First-principles data

amorphous-phase HfF4, top Hf atom (originally bonded to 6 F) carrying 4 C2H5 (the surface has 4 F fewer), 1.39 nm² supercell
functional: r2SCAN+rVV10
remark: one site of one small amorphous model
Bader charge of the Hf atom: 2.28 e
total Bader charge of the ligands: -1.96 e
outward displacement of the Hf atom: 1.70 Å
length of the Hf atom's shortest bond to the surface: 2.09 Å
number of the Hf atom's remaining bonds to the surface: 1